Li2SrSe2 in P-3m1, (11-20)-oriented surface, 6.4 Å thick film
functional: LDA
ionization potential (IP): 4.89 eV

ZrSn4S2Se8 in Cm, 2D form, number of layers: 2
functional: r²SCAN-L
ionization potential (IP): 6.01 eV

SnTeS4, neutral Te-site vacancy in a sheet, calculated in a cell of 36 atoms
functional: rev-vdW-DF2
ionization potential (IP): 6.31 eV

12H-CdI2 in P-3m1, sheet, 3 layers
functional: HSEsol
ionization potential (IP): 7.00 eV

FrLuSe2 in R-3m, (11-20)-oriented surface, 6.2 Å thick film
functional: PBEsol
ionization potential (IP): 3.82 eV

GaAl2B2As5 in R3m, (11-20)-oriented surface, 3.8 Å thick film
functional: HSE06
ionization potential (IP): 5.86 eV

Sr2SiF8 in C2/m, (001)-oriented surface, 13.1 Å thick film
functional: r²SCAN
ionization potential (IP): 6.49 eV

MgPb2S2Se in P3m1, (11-20) surface, 10.1 Å film
functional: LDA
ionization potential (IP): 4.88 eV

AlSe in P63mc, sheet, 1 layer
functional: r²SCAN+D3(BJ)
ionization potential (IP): 6.05 eV

Sn4PtS9Se in Cm, 2D form, 1-layer
functional: optB86b-vdW
remark: doubtful
ionization potential (IP): 6.59 eV

ScSeCl, neutral Sc-site vacancy in a sheet, calculated in a cell of 36 atoms
functional: r²SCAN+D3(BJ)-ATM
remark: doubtful
ionization potential (IP): 6.91 eV

Cd3ZnS3Se in Cm, (010)-oriented surface, 4.1 Å thick film
functional: r²SCAN
ionization potential (IP): 6.36 eV

BeZn2S3 in Imm2, (010)-oriented surface, 11.0 Å thick film
functional: r²SCAN+D3(BJ)-ATM
ionization potential (IP): 6.23 eV

Ga5As2Sb3 in I-4m2, (100)-oriented surface, 4.2 Å thick film
functional: HSE06
ionization potential (IP): 5.11 eV

Ca2Ti3O8 in C2/m, (110) surface, 5.2 Å film
functional: PBEsol
ionization potential (IP): 6.63 eV

NaICl2 in P63/mmc, (11-20)-oriented surface, 10.9 Å thick film
functional: HSE06
ionization potential (IP): 6.64 eV

Ba6PtS5 in C2/m, (010)-oriented surface, 6.7 Å thick film
functional: HSE12s+SOC
ionization potential (IP): 4.04 eV

BaBi2O6 in P-31m, (11-20) surface, 11.2 Å film
functional: PBEsol
ionization potential (IP): 7.01 eV

Al2PAs in Pmn21, (100)-oriented surface, 7.9 Å thick film
functional: MS1
ionization potential (IP): 5.92 eV

Rb2CdZn2S4 in C2/m, (010)-oriented surface, 5.8 Å thick film
functional: r²SCAN
ionization potential (IP): 3.84 eV

InGaB2As4 in P1, (010) surface, 3.7 Å film
functional: PBEsol
ionization potential (IP): 5.21 eV

beta-sodium azide, (10-10)-oriented surface, 7.4 Å thick film
functional: LAK
ionization potential (IP): 4.20 eV

HgZn4Te5 in I-4m2, (100)-oriented surface, 4.4 Å thick film
functional: HSEsol
ionization potential (IP): 5.66 eV

SrSnS2 in P21/m, (100) surface, 8.4 Å film
functional: r²SCAN
ionization potential (IP): 4.59 eV